[DFT (PBEsol)] CrMoN2 (Pmm2, #25): DOS near EF (about ±0.2 eV) = 0.614 states/eV per atom, mean Fermi speed = 3.605 10⁵ m/s, Voigt–Reuss–Hill shear modulus = 200.2 GPa, E_VRH = 509.6 GPa, ν (Hill average) = 0.273, longitudinal sound velocity vl (polycrystalline) = 8.848 km s⁻¹
[DFT (PBEsol)] CdCuO4Zn2 (Pm, #6): DOS near EF (about ±0.2 eV) = 0.250 states/eV per atom, spin polarization near EF = -91.46 %, largest local magnetic moment (spin contribution) = 0.571 μ_B
[DFT (PBE)] ordered Hf0.4Zr0.6N (C2/m, #12), under +1.5% shear between [001] and [010]: DOS near EF (about ±0.2 eV) = 0.317 states/eV per atom
[revPBE] HfO6RuSr2 (I4/m, #87), uniaxial [110] strain of -2.4%: DOS near EF (about ±0.2 eV) = 0.276 states/eV per atom, spin polarization near EF = -99.04 %, largest local magnetic moment (spin contribution) = 1.341 μ_B
[rev-vdW-DF2] rock-salt NZr (Fm-3m, #225), +2.25% strain along [001], no Poisson relaxation: DOS near EF (about ±0.2 eV) = 0.344 states/eV per atom, mean Fermi speed = 9.877 10⁵ m/s, strain energy = 9.820 meV atom⁻¹, axial stress under uniaxial loading (tensile positive) = 10.85 GPa
[DFT-LDA] MoNbSe2Te2, free-standing 2D crystal, isotropic in-plane strain of +3%: DOS near EF (about ±0.2 eV) = 0.520 states/eV per atom
[r2SCAN meta-GGA] ordered W0.875Mo0.125 (P-4m2, #115), uniaxial [110] strain of -3%: DOS near EF (about ±0.2 eV) = 0.312 states/eV per atom, strain energy = 15.07 meV atom⁻¹, axial stress under uniaxial loading (tensile positive) = -9.985 GPa
[AM05] B2ScTa (Pmn21, #31): DOS near EF (about ±0.2 eV) = 0.508 states/eV per atom
[DFT (PBE)] LaSbTe (P4/nmm, #129), biaxial ε∥ = +1.6%, (110) plane (remark: doubtful): DOS near EF (about ±0.2 eV) = 0.225 states/eV per atom
[r2SCAN meta-GGA] PtSn4 (Ccce, #68), biaxial ε∥ = +1.5%, (001) plane (remark: doubtful): DOS near EF (about ±0.2 eV) = 0.330 states/eV per atom, strain energy = 4.073 meV atom⁻¹
[r2SCAN meta-GGA] BaInScSi2 (Cmmm, #65): DOS near EF (about ±0.2 eV) = 0.458 states/eV per atom
[revPBE] Nb3Mo3Al2 (Pmm2): DOS near EF (about ±0.2 eV) = 0.929 states/eV per atom